Computed values

carbon-bridged OSG (SiCOH) with bridging CH2:O = 1:3 (model Si32C16O48H32), reaction Si-O + HF → Si-F + H-O of one molecule with one Si-O bond, initial state with the molecule next to one representative site: d(Si–O) = 1.63 Å, ∠Si–O–Si = 128°, attacked Si neighbors 4 O, leaving O neighbors 2 Si
functional: r2SCAN+rVV10
remark: the glass is a bond-switching model
distance from the attacked Si to the leaving O: 1.63 Å
distance from the attacked Si to the molecule's F: 3.06 Å
distance from the molecule's F to the transferred H: 0.95 Å
distance from the leaving O to the transferred H: 3.55 Å

the reaction AlHF* → AlF* + H* on W(110)
functional: rev-vdW-DF2
remark: this method missed its lab check
activation barrier from the adsorbed reactant: 0.06 eV

SF2⁺ + O dissociation pathway of isolated SOF2⁺
functional: ωB97M-V//ωB97X-D3(BJ)
remark: not checked against measurements
dissociation energy at 0 K: 3.31 eV

low-density non-crystalline InGaZnO4 (mass density 5.53 g/cm³), In atom (bonded to 6 O at 2.06 to 2.36 Å), defect-free quenched configuration #8
functional: r2SCAN with semicore states
remark: such values missed their lab check, which had only other elements; a learned potential made the glass
quadrupole coupling C_Q of ¹¹⁵In: 220 MHz